Computed values

Q: What does r2SCAN meta-GGA give for Ba4Bi3SnO12 (Im-3m)?
A: The bulk modulus is 130 GPa.

Task: estimate the r2SCAN meta-GGA result for O4 Si1 Sr2 (P2_1/c).
Answer: bulk modulus 88 GPa

Q: What does r2SCAN meta-GGA give for In2 N8 Ti9 (P-3m1)?
A: The bulk modulus is 213 GPa.

Task: estimate the r2SCAN meta-GGA result for fluorite-type MnF2.
Answer: bulk modulus 118 GPa
When MnF2 (rutile, P42/mnm) is measured, the bulk modulus is 88.3 GPa (single crystal, 293 K, from measured elastic constants, ultrasonic light diffraction).